Calculated properties

Crystal; Symmetry; Method; Remark; Result
Pb3SnSe2Te2; Cmmm; DFT (LDA); doubtful: it includes the strain energy of another functional's geometry; formation energy -0.43 eV/atom
SnCu2MgTe4; I-42m; r²SCANh; -; calculated band gap 0.94 eV
zinc blende SiSn; -; hybrid DFT (HSE06); -; calculated band gap 1.11 eV
Cu4Co3Ta3; P3m1; DFT-PBEsol; -; net magnetic moment 0.46 μB/atom